Computed values

According to DFT (r2SCAN), orthorhombic Ti2NbCo8Cu (No. 25) ((001) biaxial strain, ε = -2%) has a lattice parameter along the a axis of 4.534 Å, a b lattice parameter of 4.539 Å, a lattice parameter c of 6.702 Å, a theoretical density of 8.711 g/cm3, a mean nearest-neighbor separation of 2.382 Å and a distance from cobalt to the closest atom in its first coordination shell of 2.233 Å.
Experimentally, unstrained ZnS (15R, R3m) has a = 3.83, c = 46.84 Å. Experimentally, unstrained ZnS (phase not stated) has a density of 4.04 g/cm³. According to DFT-PBE, 15R-zinc sulfide (No. 160) (uniaxial strain ε = -1% along [1-100]) has a lattice parameter along the a axis of 3.824 Å, a lattice parameter c of 47.30 Å, a theoretical density of 4.025 g/cm3, a mean nearest-neighbor separation of 2.350 Å, a distance from sulfur to the closest atom in its first coordination shell of 2.350 Å and a longest S–X distance (X = first-shell neighbor) of 2.361 Å.
At the DFT-PBE level, monoclinic MnCoSb2As2 (No. 6) shows a lattice parameter along the a axis of 5.485 Å, a b lattice parameter of 3.270 Å, a lattice parameter c of 6.284 Å, a theoretical density of 7.475 g/cm3, a mean nearest-neighbor separation of 2.443 Å and a conventional unit cell angle β of 90.14 deg.
As measured, GaSb (F-43m) has a density of 5.6 g/cm³. At the DFT-PBEsol level, tetragonal gallium antimonide (No. 119) shows a lattice parameter along the a axis of 5.456 Å, a lattice parameter c of 3.069 Å, a theoretical density of 6.960 g/cm3, a mean nearest-neighbor separation of 2.834 Å, a distance from antimony to the closest atom in its first coordination shell of 2.834 Å and a longest Sb–X distance (X = first-shell neighbor) of 3.069 Å.
According to DFT-PBE, monoclinic ZrMoSi4 (No. 3) (uniaxial strain ε = -1.6% along [001]) has a lattice parameter along the a axis of 4.831 Å, a b lattice parameter of 6.668 Å, a lattice parameter c of 8.318 Å, a theoretical density of 5.569 g/cm3, a mean nearest-neighbor separation of 2.578 Å and a distance from zirconium to the closest atom in its first coordination shell of 2.643 Å.
According to DFT-PBEsol, Ba3Ti2O7 (Fmm2) (+2% biaxial strain in the (001) plane) has a lattice parameter along the a axis of 5.759 Å, a b lattice parameter of 21.51 Å, a lattice parameter c of 5.600 Å, a theoretical density of 5.935 g/cm3, a mean nearest-neighbor separation of 2.133 Å and a distance from titanium to the closest atom in its first coordination shell of 1.908 Å.
At the DFT-PBE level, rhombohedral PbNi3SnS2 (No. 166) ((0001) biaxial strain, ε = -1.2%) shows a lattice parameter along the a axis of 5.458 Å, a lattice parameter c of 14.14 Å, a theoretical density of 7.731 g/cm3, a mean nearest-neighbor separation of 2.364 Å, a distance from tin to the closest atom in its first coordination shell of 2.729 Å and a longest Sn–X distance (X = first-shell neighbor) of 2.729 Å.
At the DFT-PBE level, TaNb3As2P2 (Cm) (-2.4% uniaxial strain along [010]) shows a lattice parameter along the a axis of 12.16 Å, a b lattice parameter of 3.322 Å, a lattice parameter c of 6.890 Å, a theoretical density of 8.345 g/cm3, a mean nearest-neighbor separation of 2.553 Å and a distance from arsenic to the closest atom in its first coordination shell of 2.604 Å.